Compound; Case; Method; Remark; Ground-state q_Bader(Rh) [e]; Bader charge on core-ionised Rh, counting the hole's positive charge [e]
bare Rh(111) slab; "surface Rh atom (bonded to 9 Rh, and to Si of the adsorbate; 0.1 Å above the adsorbate-free surface's top heavy atom) beside reacted SiCl4 (split into Cl3Si (on Rh) and Cl (on Rh)), adsorption density 1.01 nm⁻²"; r2SCAN on r2SCAN+rVV10 geometries; other products may be lower; -0.52; -0.56